Computed values

Within HSE06, Hg2Zn5S6Te (R3m) ((0001) biaxial strain, ε = +2%) is found to have a calculated band gap of 0.62 eV. rhombohedral GeTe ((0001) biaxial strain, ε = +1.5%) was studied in GW (G0W0@PBE), where its calculated band gap equals 0.57 eV. As measured, unstrained GeTe (R3m) has an optical gap of 0.8 eV (crystalline, approximate absorption edge, probably Burstein-shifted above the true gap). ScSb3Se3Te3 (Cm) was studied in optB88-vdW, where its calculated band gap equals 0.53 eV. Within rSCAN, SnGeSi2O8 (Pm) (at p = 7.5 GPa) is found to have a calculated band gap of 3.04 eV. Within rSCAN, the Mn-Fe compound MnFe2 (C2/m) (-2.25% strain applied along the [100] axis) (remark: doubtful) is found to have a calculated band gap of 0.00 eV. Within GW (G0W0@PBE), Cd2Zn2S3Se (P3m1) is found to have a calculated band gap of 2.08 eV. the barium strontium silicide Ba2SrSi6 (P-3m1) was studied in PBEsol, where its calculated band gap equals 0.00 eV. the yttrium manganese niobium germanide YMn3Nb3Ge6 (P6mm) ((0001) biaxial strain, ε = -0.8%) was studied in r2SCAN, where its calculated band gap equals 0.00 eV. Within HSE03, 1T-HfSe2 (P-3m1) is found to have a calculated band gap of 0.76 eV. As measured, it has a band gap of 1.13 eV. Within LDA, InAl3O6 (Cm) is found to have a calculated band gap of 3.14 eV. fluorite CaF2 ((001) biaxial strain, ε = +0.5%) was studied in PBE, where its calculated band gap equals 7.04 eV. Experiment gives unstrained CaF2 (Fm-3m) a band gap of 11.8 eV. Within PBE+D3(BJ), SnSiGe8C2 (Cm) ((010) biaxial strain, ε = +1.6%) is found to have a calculated band gap of 0.00 eV. the Ta-Nb-Ni-Al compound TaNbNi2Al4 (Cm) was studied in PBE, where its calculated band gap equals 0.00 eV. Within PBE, MgBNi3 (Pm-3m) is found to have a calculated band gap of 0.00 eV. SnGeSeTe (Pmc21) (+2% equibiaxial strain in (100), other strain components zero) was studied in HSE03, where its calculated band gap equals 0.73 eV. the cobalt hafnium silicide Co4Hf4Si7 (I4/mmm) ((001) biaxial strain, ε = +3%) was studied in r2SCAN, where its calculated band gap equals 0.00 eV.